DFT results

HSE06 run on alpha-As2Te3 (space group C2/m), Sn on Te's site, on the 4i site with 3 As neighbours at a mean 2.80 Å finished: closest tin–arsenic distance, charge state 0 = 2.68 Å, off-center distance of the Sn dopant, charge state 0 = 0.14 Å, closest tin–arsenic distance, charge state -1 = 2.76 Å, off-center distance of the Sn dopant, charge state -1 = 0.28 Å, closest tin–arsenic distance, charge state -2 = 2.77 Å, off-center distance of the Sn dopant, charge state -2 = 0.36 Å
PBEsol ΔSCF on r2SCAN+rVV10 geometries run on Si(100)-(2×1):H,OH with one of each on every dimer and all OH along the same edge of the row, O atom (in C3H7O; bonded to C, and to Si of the surface) of reacted acetone (turned into C3H7O (with H from the slab, on Si)), surface coverage 0.85 nm⁻² (remark: other products may be lower) finished: O 1s XPS peak position on a binding-energy scale zeroed at the adsorbate-free surface's vacuum level and calibrated with one measured line = 535.88 eV
PBEsol on r2SCAN+rVV10 geometries run on a free-standing (011) film of 8 cation layers cut from polar orthorhombic (Pca21) HfO2, polar axis c, with 1 × (O replaced by 2 F) on each face per 37 Å² cell (remark: not checked against measurements; includes the effect of the field from its faces' net charge; it may have no barrier to the lower form; only metastable) finished: excess energy normalised to surface area, averaged over both sides, taking the crystal and free HF and H2O at 0 K as zero = 0.546 J/m2, relative energy (references: monoclinic P21/c bulk, free HF and free H2O, 0 K) = 218.2 meV per cation
LAK run on D019 MgCd3 (space group P63/mmc), r2SCAN structure finished: resistivity–mean free path product for transport along a, constant-λ approximation = 14.3 ×10⁻¹⁶ Ω m², ρλ along the c axis at constant λ = 13.5 ×10⁻¹⁶ Ω m², ρλ (constant λ, from direction-averaged σ) = 14.0 ×10⁻¹⁶ Ω m²
PBEsol run on Ru(0001) with no preadsorbed species, band of the Al-Cl stretch of Cl bonded to Al (one mode per cell) at the reacting site after the step AlCl3 → AlCl2* + Cl*, simulation cell of 1.0 nm² (remark: the product may have lower forms) finished: average bond length for the stretching mode = 2.104 Å
PBE0-D3(BJ)/SMD//B3LYP-D4 run on Hf–O scission by 2 HF(aq) in the Hf(OH)3-OHf(OH)3 cluster representing HfO2, with 3 extra waters treated explicitly, 1 mol L⁻¹ preassembled etchant, metal first coordinates the incoming group (remark: this method missed its lab check; includes the metal's uptake of water; the metal may hold too few waters; forms with a further bridge, which can be much lower, were left out) finished: relative Gibbs energy of IM3 (bond unbroken, new non-aqua ligand on the metal center, separated reactants = 0, 25 °C) = -129.9 kJ mol⁻¹, fourth transition-state free energy with respect to infinitely separated reactants (hafnium–oxygen bond cleavage, 25 °C) = -123.3 kJ mol⁻¹, Gibbs energy ΔG of the post-reactive complex relative to the reactants at infinite separation (25 °C) = -155.1 kJ mol⁻¹
PBEsol on rescaled r2SCAN geometries run on hexagonal TaN (space group P-6m2), bound H–vacancy pair, with the vacancy on the N site,, H coordinated by 6 Ta and 2 N (remark: not checked against measurements) finished: interstitial H–vacancy binding energy without zero-point correction (positive = attractive) = 0.61 eV, E_b(H–vacancy) for interstitial H (positive = bound, incl. r²SCAN ZPE) = 0.82 eV
r2SCAN run on tetragonal BaTiO3 (space group P4mm), tetragonal perovskite structure, in shear on (001) along [010], other stresses relaxed (remark: in r2SCAN the structure is unstable, or nearly so, even before it's strained) finished: deformation energy (12.2% strain in shear) = 52.9 meV per atom, deformation energy (13.1% strain in shear) = 60.2 meV per atom, deformation energy (14% strain in shear) = 67.6 meV per atom, deformation energy (15.8% strain in shear) = 82.8 meV per atom, deformation energy (17.5% strain in shear) = 97.5 meV per atom